First-principles data

methyl-functionalized amorphous SiO2 (model of SiOCH) with 2.8 Si-CH3/nm² and 1.4 OH/nm², reaction O-H* + Ru(chd)(CO)3 → O-Ru(CO)3(chd·H)* (Ru(chd)(CO)3 = tricarbonyl(1,3-cyclohexadiene)ruthenium) at a full inhibitor layer of butylphosphonic acid (bound by BuPO3H2 + OH* → PC4H10O3* + H2O; 0.7 per nm²), 1.45 nm² periodic slab model / r2SCAN+rVV10 (remark: not checked against measurements; a higher saddle may lie on the way; an unconfirmed saddle; one patch of a glass that a learned potential made; the slab may have a lower form) / transition-state energy relative to the separated reactants 2.50 eV / surface reaction barrier starting from the adsorbed state 3.18 eV / ETS(inhibited) − ETS(uninhibited), each at its best site 1.89 eV
amorphous HfO2 with 6.7 OH/nm², reaction [C5H7O2]* + HfCp2Me2 → Me* + [C5H7O2]Hf(C5H5)2Me* (HfCp2Me2 = bis(cyclopentadienyl)dimethylhafnium) at a full inhibitor layer of acetylacetone (enol) (bound by Hacac + OH* → C5H7O2* + H2O; 3.3 per nm²), 1.19 nm² periodic slab model / rev-vdW-DF2//r2SCAN+rVV10 (remark: not checked against measurements; a higher saddle may lie on the way; an unconfirmed saddle; one patch of a glass that a learned potential made) / transition-state energy relative to the separated reactants 1.27 eV / surface reaction barrier starting from the adsorbed state 1.83 eV
amorphous Ta2O5 with 4.7 OH nm⁻² after the reaction O-H* + MoO2Cl2 → O-MoO2Cl* + HCl, reaction MoO2Cl* + H2 → MoHOCl(OH)*, 1.27 nm² periodic slab model / r2SCAN+rVV10 (remark: not checked against measurements; one patch of a glass that a learned potential made; the precursor's own reaction is doubtful; the reference surface relaxed to a lower form; the slab has a lower form) / transition-state energy relative to the separated reactants 1.43 eV / ΔE_rxn (separated reactants → adsorbed products) 0.22 eV
bare Ru(0001), reaction Ru(EtCp)(dmpd) → C14H19Ru* + H* (by C-H scission; Ru(EtCp)(dmpd) = (2,4-dimethylpentadienyl)(ethylcyclopentadienyl)ruthenium) at a full inhibitor layer of acetylacetone (enol) (bound by Hacac → C5H7O2* + ½ H2; 2.5 per nm²), less one molecule per cell,, 1.57 nm² cell / r2SCAN+rVV10 (remark: not checked against measurements) / transition-state energy relative to the separated reactants -0.46 eV / surface reaction barrier starting from the adsorbed state 0.63 eV / ETS(inhibited) − ETS(uninhibited), each at its best site 1.19 eV / ΔE_rxn (separated reactants → adsorbed products) -1.42 eV
clean W(110), reaction [C3H8N]* + HfCp(NMe2)3 → NMe2* + [C3H8N]Hf(C5H5)(NMe2)2* (HfCp(NMe2)3 = (cyclopentadienyl)tris(dimethylamido)hafnium) at a full inhibitor layer of trimethylamine (bound by NMe3 → C3H8N* + ½ H2; 3.4 per nm²), 1.48 nm² periodic slab model / optB88-vdW//r2SCAN+rVV10 (remark: not checked against measurements; from a constrained structure, not a true saddle) / transition-state energy relative to the separated reactants 2.52 eV / surface reaction barrier starting from the adsorbed state 3.39 eV
BPSG dielectric containing three boron and two phosphorus atoms per 14 silicon atoms (represented by Si28B6P4O75), reaction B-O + H2 → B-H + H-O of one molecule with one B-O bond, single representative site, bond length 1.35 Å, bond angle 142° at the leaving O, nearest neighbors 3 O for the attacked B and 1 B and 1 Si for the leaving O / r2SCAN+rVV10 (remark: barely checked against measurements; the glass is a bond-switching model; probably about 0.2 eV too low, to judge by coupled cluster on molecules) / energy of the activated complex relative to the free gas and the bare glass 2.06 eV / Ea (from the molecule's lowest state next to the bond) 2.16 eV
bare Mo(110), reaction MoO2Cl2 → MoOCl2* + O* at a full inhibitor layer of butylamine (bound by BuNH2 → C4H10N* + ½ H2; 5.9 per nm²), less one molecule per cell,, 1.54 nm² cell / optB88-vdW//r2SCAN+rVV10 (remark: not checked against measurements; the top may be a constrained point on the way into the layer) / transition-state energy relative to the separated reactants -0.81 eV / ETS(inhibited) − ETS(uninhibited), each at its best site 3.82 eV
amorphous Si3N4 with 4.3 NH2 and 4.3 NH per nm², reaction Mo(CO)6 → MoC6O6(NH2)* (in which the surface's Si-N bond parts, with what it took from the surface in brackets) at a full inhibitor layer of pivalic acid (bound by tBuCOOH + NH2* → C5H9O2* + NH3; 3.4 per nm²), 1.16 nm² cell / rev-vdW-DF2//r2SCAN+rVV10 (remark: not checked against measurements; from a constrained structure, not a true saddle; its edge-sharing tetrahedra may be unusually reactive; one patch of a glass that a learned potential made; the slab has a lower form) / transition-state energy relative to the separated reactants 5.00 eV / surface reaction barrier starting from the adsorbed state 5.31 eV / ETS(inhibited) − ETS(uninhibited), each at its best site 3.96 eV